Calculated properties

- As2Se3 (space group C2/m, monoclinic), C-on-As substitution (3-fold site), 1 in every 12 substituted: r2SCAN+rVV10 lattice constant a 13.58 Å, lattice constant b 3.753 Å, lattice constant c 9.621 Å, mean distance from the doped site to its 3 nearest neighbours 1.867 Å, change in volume per atom 1.156 %